Calculated properties

[r²SCAN] AgInSn3 (C2/m), (001) surface, 17.4 Å film: theoretical band gap = 0.00 eV
[HSE12] KCl2 (C2/m), (010) surface, 4.3 Å film: theoretical band gap = 4.71 eV